missing O atom with N added, near the boundary of amorphous Al2O3 on amorphous InGa3Zn2O8, 0.3 Å into the amorphous InGa3Zn2O8 from interface 1 by TASK (remark: one site in one model; the same calculation in HSE06 missed its lab check) -> E(0/-1) − EV, with EV of amorphous InGa3Zn2O8 1.39 eV
oxygen vacancy with 2 incorporated hydrogen atoms near the interface of amorphous HfO2 on amorphous InGa3Zn2O8, 5.8 Å into the amorphous HfO2 from interface 1 by TASK (remark: one site in one model; one charge is only metastable; the passivant doesn't stay bonded at the defect; the same calculation in HSE06 missed its lab check) -> E(+4/+3) − EV, with EV of amorphous InGa3Zn2O8 4.34 eV